{"compound": "O vacancy near the amorphous HfO2/amorphous InGa3Zn2O8 interface", "system": "1.0 Å into the amorphous HfO2 from interface 1, total charge +2, reaction: H in the O vacancy + H on a nearby anion → the vacancy + H2", "method": "HISS + transition-state theory with a kT/h prefactor", "remark": "one path at one site in one model; the H2 is bound to the site; the reactants have a lower arrangement; not checked against measurements", "log10 kf (kf in s⁻¹, ZPE-corrected) at 125 °C": 4.9, "log10 kf (kf in s⁻¹, ZPE-corrected) at 400 °C": 8.4}
{"compound": "gaseous SiH(OEt)3", "system": "name: triethoxysilane", "method": "ωB97M-V//ωB97X-D3(BJ)", "O 2p component of the MO emptied upon vertical ionization [%]": 73, "C 2p component of the MO emptied upon vertical ionization [%]": 16, "H 1s component of the MO emptied upon vertical ionization [%]": 8, "r_rms (ionized orbital, vertical ionization) [Å]": 2.1}
{"compound": "gas-phase reaction MoOF4 + Si(OH)2(OSiH3)2 → MoO(OSi(OH)(OSiH3)2)F3 + HF", "system": "second reactant: a molecular model of a geminal silanol; surface modeled: silica", "method": "ωB97M-V//ωB97X-D3(BJ) (ωB97X-V for some structures)", "Eckart tunnelling factor κ at 100 °C for the highest TS": 1.4, "Eckart tunnelling factor κ at 200 °C for the highest TS": 1.3, "Eckart tunnelling factor κ at 300 °C for the highest TS": 1.2, "Eckart tunnelling factor κ at 400 °C for the highest TS": 1.1}
{"compound": "gas-phase dissociative ionization e⁻ + tfac → CH3C(O)CHCO + CF3⁺ + 2 e⁻", "system": "parent molecule: the neutral radical of the trifluoroacetylacetonato ligand", "method": "B2GP-PLYP-D3(BJ)//ωB97X-D3(BJ)", "remark": "not checked against measurements", "thermochemical threshold at 0 K [eV]": 10.05}
{"compound": "AlHCl2(ads) → AlHCl(ads) + Cl(ads) on CoAl(110) with mixed Al/Co termination", "method": "RPBE//rev-vdW-DF2", "forward barrier Ea,fwd, referenced to the adsorbed reactant [eV]": 0.19, "transition-state level on the energy profile, with the gas-phase reactant as zero [eV]": -1.80}
{"compound": "α-Al2O3", "space_group": "R-3c", "system": "Fe_{Al}, charge -1, spin 2, about C1 symmetry, nucleus: Al with 6 O at 1.86 to 1.98 Å, 3.43 Å from the atom with the most spin", "method": "HSE06", "remark": "the isotropic part lacks core polarization", "isotropic ²⁷Al HFCC [MHz]": 1.89, "axial hyperfine coupling constant b of ²⁷Al with A∥ = a + 2b [MHz]": 0.60}
{"compound": "first intermediate in the aqueous cleavage of the Ge-O bond of GeF3-OSiH3 (a cluster model of SiGe's oxide) by HF with H3O⁺", "system": "3 further explicit waters, etchant at 1 mol/L, its parts already together, associative path; at this point: adduct", "method": "B3LYP-D4/C-PCM", "Ge–O_LG distance (LG: leaving group) [Å]": 1.790}
{"compound": "gas-phase reaction AlMe2(vinyl) → AlHMe2 + C2H2", "method": "r2SCAN-D4//PBE0-D3(BJ)", "remark": "not checked against measurements", "ΔrH(298 K) [kJ mol⁻¹]": 196.0}
{"compound": "bare β-Si3N4(0001)", "system": "etch step *Si + *NH2 + HF(g) → *Si-F + NH3(g) (HF turning NH2 into NH3; once the site has reacted with 2 HF), 1.50 nm² cell", "method": "r2SCAN+rVV10", "remark": "the surface is metastable, as it has a lower form", "ZPE correction to the reactant adsorption energy [eV]": 0.07}
{"compound": "a shorted capacitor of polar (Pca21) Hf0.5Zr0.5O2 (001) between TaN(001) electrodes", "system": "8 cation planes thick, ordered alloy, rock-salt TaN strained to fit the film, abrupt single-domain model, polarization counted from cubic fluorite", "method": "TASK on r2SCAN+rVV10 geometries", "remark": "not checked against measurements; the electrode is strained by up to 6.9%", "out-of-plane E-field in the film (negative if depolarizing) [MV/cm]": -2.5}
{"compound": "reaction cymene* + O* → cyclo[C(C(CH3)2)CHCHC(CH3)CHCH]* + OH* on Ru(10-11)", "system": "cymene: p-cymene", "method": "rev-vdW-DF2", "remark": "this method missed its lab check; the barrier may be too low, as DFT didn't follow the whole path", "barrier height from the separately adsorbed reactants [eV]": 1.28}
{"compound": "Pd interstitial in a-Ta4N5", "system": "relaxed from the largest voids, mean over sites", "method": "RPBE on r2SCAN geometries", "remark": "not checked against measurements; a learned potential made the glass; the glass settled further at some sites", "incorporation energy with respect to bulk Pd [eV]": 0.68}